DFT results

SrPbPBr (#160) (+0.5% uniaxial strain along [1-100]) was studied in r2SCAN+rVV10, where its m_e* equals 0.27 mₑ.

Within DFT-PBEsol, ZrP12 (Fm-3m) is found to have a volume of 19 Å³ per atom.

VAg2Cl5Br (#107) was studied in DFT (r2SCAN), where its volume equals 29 Å³ per atom.

Within SevenNet-0 (machine-learned potential), TiSnF6 (#225) is found to have a ΔE_f of -2.9 eV per atom.